Computed values

Sr₇Ge₂S₆ [No. 42] was studied in r²SCAN, where its shear modulus equals 21 GPa and its Young's modulus equals 52 GPa.
Within r²SCAN, KHg₄Ga₅Se₆S₆ [No. 1] is found to have a shear modulus of 17 GPa and a Young's modulus of 43 GPa.
Cu2ZnSnS4 [I-4] was studied in r²SCAN, where its shear modulus equals 32 GPa and its Young's modulus equals 85 GPa.
Co3Ir [P63/mmc] was studied in r²SCAN, where its shear modulus equals 87 GPa and its Young's modulus equals 233 GPa.
CuBe₂GaTe₄ [No. 82] was studied in r2SCAN+rVV10, where its shear modulus equals 35 GPa and its Young's modulus equals 88 GPa.
Sc5Re2O12 [C2/m] was studied in r²SCAN, where its shear modulus equals 49 GPa and its Young's modulus equals 133 GPa.
AlRhF6 [R32] was studied in r²SCAN, where its shear modulus equals 53 GPa and its Young's modulus equals 122 GPa.
In₄Se₃S₃ [No. 119] was studied in r2SCAN+rVV10, where its shear modulus equals 17 GPa and its Young's modulus equals 46 GPa.